First-principles data

Compound; Symmetry; Case; Theory; Result
monoclinic HfSc6MgO12; C2; (001)-plane biaxial strain: -1%; SevenNet-l3i5 (machine-learned potential); "ΔE vs. the undeformed cell 1.466 meV atom⁻¹; half-trace of the in-plane stress tensor (compression negative) -1.621 GPa"
tetragonal Cs2ClBr; P4mm; (001) in-plane biaxial strain of -1.5%, no out-of-plane cell relaxation; PET-OMAD-S (machine-learned potential); "ΔE vs. the undeformed cell 2.156 meV atom⁻¹; half-trace of the in-plane stress tensor (compression negative) -0.666 GPa"
cubic TiHfBaEuO6; F-43m; (001)-plane biaxial strain: -3%; CHGNet 0.3.0+D3(BJ) (machine-learned potential); "ΔE vs. the undeformed cell 27.23 meV atom⁻¹; half-trace of the in-plane stress tensor (compression negative) -12.02 GPa"
PtCuSn2; P-3m1; +1.6% biaxial strain in the (0001) plane, other dimensions held; PET-OMAD-S (machine-learned potential); "ΔE vs. the undeformed cell 6.584 meV atom⁻¹; half-trace of the in-plane stress tensor (compression negative) 3.239 GPa"
D019 Ti3Ga; P63/mmc; +4.5% shear strain between [11-20] and [0001]; PET-OMat-S (machine-learned potential); "ΔE vs. the undeformed cell 6.024 meV atom⁻¹; stress in shear 2.645 GPa"
In2GaP3; Imm2; +1.5% uniaxial strain along [100]; MACE-MPA-0 (machine-learned potential); "ΔE vs. the undeformed cell 1.428 meV atom⁻¹; uniaxial stress (tension positive) 1.227 GPa"
Zn2SSe; P3m1; +2.4% biaxial strain in the (0001) plane; DFT (LDA); "ΔE vs. the undeformed cell 10.94 meV atom⁻¹; half-trace of the in-plane stress tensor (compression negative) 3.468 GPa"
monoclinic AlIn2Cu3O6; C2/m; +4.5% strain along [001], no Poisson relaxation; PET-MAD-S 1.6 (machine-learned potential); "ΔE vs. the undeformed cell 20.62 meV atom⁻¹; uniaxial stress (tension positive) 11.53 GPa"